TlSn2VF8 [P-1] by r²SCAN+U => electrons per atom (filled shells, Tl 6s) 1.9, band centre from the valence band top (filled shells, Tl 6s) -3.65 eV, electrons per atom (filled shells, Tl 6p) 0.6, band centre from the valence band top (filled shells, Tl 6p) -3.47 eV, electrons per atom (filled shells, Sn 5s) 1.6, band centre from the valence band top (filled shells, Sn 5s) -3.71 eV
LaIr2Si2 [I4/mmm] by r2SCAN => electrons per atom (filled shells, Si 3p) 2.7, band centre from the Fermi level (filled shells, Si 3p) -4.36 eV
NiMn2Te4 [Fd-3m] by r2SCAN => electrons per atom (filled shells, Te 5p) 4.5, band centre from the Fermi level (filled shells, Te 5p) -3.14 eV
RbBa3BiO6 [R-3c] by r2SCAN => electrons per atom (filled shells, Bi 6p) 1.2, band centre from the valence band top (filled shells, Bi 6p) -3.03 eV, electrons per atom (filled shells, O 2p) 5.2, band centre from the valence band top (filled shells, O 2p) -1.03 eV
intermetallic MnIrGa [P-62m] by r2SCAN => electrons per atom (filled shells, Ga 4p) 2.4, band centre from the Fermi level (filled shells, Ga 4p) -3.95 eV
magnesium gallium silicide Mg14GaSi [P-6m2] by r2SCAN => electrons per atom (filled shells, Ga 4s) 1.8, band centre from the Fermi level (filled shells, Ga 4s) -6.05 eV, electrons per atom (filled shells, Ga 4p) 3.5, band centre from the Fermi level (filled shells, Ga 4p) -2.66 eV, electrons per atom (filled shells, Si 3p) 4.0, band centre from the Fermi level (filled shells, Si 3p) -2.78 eV
barium silver iodide Ba3AgI2 [C2/m] by r²SCAN+rVV10 => electrons per atom (filled shells, Ag 4d) 9.9, band centre from the Fermi level (filled shells, Ag 4d) -4.95 eV, electrons per atom (filled shells, Ba 5p) 6.0, band centre from the Fermi level (filled shells, Ba 5p) -14.76 eV, electrons per atom (filled shells, I 5p) 5.7, band centre from the Fermi level (filled shells, I 5p) -5.26 eV
rubidium zinc bromide Rb3ZnBr6 [Cmc2_1] by r²SCAN+rVV10 => electrons per atom (filled shells, Rb 4p) 6.0, band centre from the Fermi level (filled shells, Rb 4p) -9.77 eV, electrons per atom (filled shells, Zn 3d) 10, band centre from the Fermi level (filled shells, Zn 3d) -5.69 eV, electrons per atom (filled shells, Br 4p) 5.6, band centre from the Fermi level (filled shells, Br 4p) -1.67 eV